zinc-blende GaP (F-43m), Ta atom occupying a Ga lattice site (Ta_Ga), charge 0, spin 1, about Td symmetry, nucleus: P with 3 Ga at 2.37 Å and 1 Ta at 2.42 Å, 2.42 Å from the atom with the most spin, mean of 4 alike by r²SCAN on HSE06 geometries (remark: the isotropic part lacks core polarization) -> isotropic component of the phosphorus-31 hyperfine tensor -47.1 MHz, anisotropic part of the ³¹P hyperfine tensor, (A∥ − a_iso)/2 -1.29 MHz